Calculated properties

Within DFT (r2SCAN), Co migration by the vacancy mechanism in TaSi2 (P6222) (on Si's site, paired with a vacancy of Si) (remark: this method missed its lab check) is found to have an activation energy of diffusion at a fixed vacancy concentration of 0.77 eV. Within DFT (r2SCAN), Cu migration by the vacancy mechanism in ZrC (Fm-3m) (on Zr's site, paired with a vacancy of Zr) (remark: this method missed its lab check; a lower path may be missing) is found to have an activation energy of diffusion at a fixed vacancy concentration of 0.83 eV. Ru diffusion via vacancies in MoC (No. 187) (on C's site, paired with a vacancy of C) was studied in RPBE on r2SCAN geometries (remark: the same calculation in r2SCAN missed its lab check; may not be converged with the cell's size; an upper bound), where its activation energy of diffusion at a fixed vacancy concentration equals 1.54 eV. Si diffusion via vacancies in ZrN (No. 225) (on Zr's site, paired with a vacancy of Zr) was studied in optB86b-vdW on r2SCAN geometries (remark: the same calculation in r2SCAN missed its lab check), where its activation energy of diffusion at a fixed vacancy concentration equals 3.63 eV. Within optB86b-vdW on r2SCAN geometries, Co diffusion via vacancies in NiAl (No. 221) (on Ni's site, paired with a vacancy of Ni) (remark: the same calculation in r2SCAN missed its lab check; an upper bound) is found to have an activation energy of diffusion at a fixed vacancy concentration of 2.95 eV. Within PBEsol on r2SCAN geometries, Mo diffusion via vacancies in NiSi (No. 62) (on Ni's site, paired with a vacancy of Ni, axes b < a < c) (remark: the same calculation in r2SCAN missed its lab check) is found to have an activation energy of diffusion at a fixed vacancy concentration of 1.88 eV. Within PBEsol on r2SCAN geometries, Ag diffusion via vacancies in RuAl (No. 221) (on Al's site, paired with a vacancy of Al) (remark: the same calculation in r2SCAN missed its lab check; a structure wasn't relaxed in its final electronic state; a lower, disordered structure isn't counted; an upper bound; the vacancy wasn't relaxed in its final electronic state) is found to have an activation energy of diffusion at a fixed vacancy concentration of 3.12 eV. Within DFT (r2SCAN), migration of the Si_Ti–V_Ti pair in Ti2CN (No. 141) (an ordered alloy) (remark: this method missed its lab check) is found to have an activation energy of diffusion at a fixed vacancy concentration of 3.64 eV.